## dried amorphous SiO2, with strained, exposed Si and 1.4 free OH per nm², C atom (in C9H24N3Zr; bonded to 3 H and N; C-N 1.45 Å) of reacted Zr(NEtMe)4 (split into C9H24N3Zr (on O and Si) and C3H8N (on Si)), coverage 0.69 per nm²
r2SCAN ΔSCF on r2SCAN+rVV10 geometries results
remark: its lab check passed, but had no case like this; one small patch, and a learned potential made the glass; the surface is metastable, as it has a lower form; other products may be lower
C 1s BE (vs. E_vac of the adsorbate-free surface, one-point calibration to experiment): 290.07 eV